monoclinic CdMnH2Cl8 (space group C2/m) by r2SCAN+U+rVV10 -> μ0M 0.13 T
C15 HfCo2 by r2SCAN meta-GGA -> m(Hf) -0.28 μB, m(Co) 1.34 μB
Hf2VFe5B2 (space group P4/mbm) by r2SCAN meta-GGA -> total DOS at the Fermi energy calculated with SOC 0.36 per eV per atom, atomization energy per atom with SOC 5.49 eV atom⁻¹
orthorhombic Sc4PdGe3 (space group Pmm2) by r2SCAN meta-GGA -> ε′(633 nm) 0.86, imaginary part of the dielectric function at 633 nm 16
monoclinic Li2Mg5H12 (space group C2/m) by r2SCAN meta-GGA -> conduction-band effective mass along b 0.23 m_e, electron effective mass along a direction 2° from [101] 0.75 m_e, me* (21° from [001]) 1.4 m_e
triclinic Tl3MnBr6 (space group P-1) by HSE06 hybrid DFT -> calculated smallest direct gap 0.49 eV, calculated Eg (with SOC) 0.50 eV
monoclinic LiCeIBr4 (space group C2/m) by r2SCAN+rVV10 -> volume 34.7 Å3/atom
monoclinic K2YAcSe4 (space group P2/m) by r2SCAN+rVV10 -> mean K Bader volume 21.8 Å^3, mean Y Bader volume 15.9 Å^3, mean Ac Bader volume 25.4 Å^3, mean Se Bader volume 41.4 Å^3